DFT results

| Formula | Symmetry | System | Theory | Theoretical band gap [eV] |
|---|---|---|---|---|
| Li2SrSe2 | P-3m1 | - | HSE | 3.83 |
| Ta6Mo | I4/mmm | (001) face, t_film = 11.5 Å | HSE | 0.00 |
| Sn2BiSbTe5 | Cm | (010) face, t_film = 6.2 Å | r²SCAN | 0.99 |
| TaRh5Ga4 | P4/mmm | - | HSE | 0.00 |